[r²SCAN] Hf3Au [Pm-3n, #223]: lowest Γ-point phonon frequency excluding acoustic modes (imaginary reported as negative) = 78.52 cm-1
[GFN1-xTB (tight binding)] InB4N5 [I-4m2, #119] (remark: without LO-TO splitting): top zone-centre optical mode = 1010 cm-1
[rMS-RPBEl] Be2TeO [P-4m2]: volume = 13.8 Å^3/atom
[HSE06] Nb2VCu2 [Fmmm, #69]: computed Eg = 0.00 eV
[MACE-MPA-0+D3(BJ) (machine-learned potential)] LiAl2BiO6 [R3]: compression modulus = 157 GPa
[PET-MAD-S 1.6 (machine-learned potential)] MgCN2 [R-3m, #166], -3% uniaxial deformation along [11-20]: direction-averaged lattice contribution to the thermal conductivity at 300 K = 25.89 W/(m K), in-plane (⊥ c) lattice thermal conductivity at 300 K = 25.11 W/(m K), lattice thermal conductivity parallel to c (300 K) = 27.45 W/(m K), average κL at 300 K (isotopically pure) = 26.81 W/(m K)
[MACE-MPA-0 (machine-learned potential)] Ba2HfZrP4 [P2/m]: ΔHf = -1.13 eV atom⁻¹
[LDA] L12 Ni3Co [Pm-3m]: net magnetization = 0.87 μB per atom [experiment: Ni3Co (Fm-3m): saturation moment per atom = 0.9 μB (extrapolated to 0 K and infinite field, magnetic induction)]
[r²SCAN] cubic AlN [F-43m, #216], -0.5% uniaxial deformation along [111]: E(ε) − E(0) = 0.419 meV per atom, applied uniaxial stress (σ > 0 for tension) = -2.282 GPa
[LDA] Ta2Pd3 [Fmmm, #69]: average DOS within approximately ±0.4 eV of the Fermi level = 0.694 states/eV per atom
[r²SCAN] CdTl4P4S [R3m, #160], keeping the CdIn4P4S lattice (remark: without LO-TO splitting): top zone-centre optical mode = 330 cm-1
[BLYP] AlAu2Cu9 [P-3m1, #164]: average DOS within approximately ±0.4 eV of the Fermi level = 0.326 states/eV per atom